First-principles data

Formula & Case & Functional & Result \\
\hline
low-cristobalite SiO2(101) with 4.9 single silanol groups per square nanometre & reaction O-Hf(NEtMe)3* + H2O → O-Hf(NEtMe)2(OH)* + HNEtMe (co-reactant's ligand exchange; following O-H* + Hf(NEtMe)4 → O-Hf(NEtMe)3* + HNEtMe; the grafted Hf is bonded to one O and one OH of the surface), 1.63 nm² slab cell & r2SCAN+rVV10 & length of the new Hf-O bond in the product 2.01 Å; length of the new H-O bond in the product 1.00 Å \\
hydroxylated m-HfO2(-111), OH_t = 2.3 nm⁻² and OH_br = 2.3 nm⁻² (t = terminal, br = bridging) & reaction O-Hf(NMe2)3* + H2O → O-Hf(NMe2)2(OH)* + HNMe2 (co-reactant's ligand exchange; following O-H* + Hf(NMe2)4 → O-Hf(NMe2)3* + HNMe2; the grafted Hf is bonded to two O of the surface), 1.31 nm² slab cell & r2SCAN+rVV10 & length of the new Hf-O bond in the product 1.94 Å \\